Simulation summary

With DFT (LDA), we obtain for a neutral yttrium monovacancy (8-fold site) in intermetallic Y$_{3}$RhZn$_{2}$ (P4/mmm, No. 123) (24-atom supercell, elemental reference states) (remark: doubtful: it includes the strain energy of another functional's geometry) a formation energy of 3.3 eV.